DFT results

At the HSE06 on r²SCAN geometries level, an O atom (bonded to 2 In and 1 Zn; to 3 In and 1 Zn without the defect; 3.05 Å from the defect) at interstitial H (charge -1; as a hydroxyl; nearest metals Ga at 2.4 Å, In at 2.5 Å, In at 2.6 Å, In at 2.8 Å and Ga at 3.0 Å) in low-density amorphous structure of InGaZnO4 at 4.75 grams per cubic centimetre (remark: such values missed their lab check; a learned potential made the glass; it may ionize in a larger cell; metals trap two of the electrons, and in HSE06 such forms are almost never as stable as charge +1) shows a C_Q (e²qQ/h) of ¹⁷O of 4.62 MHz.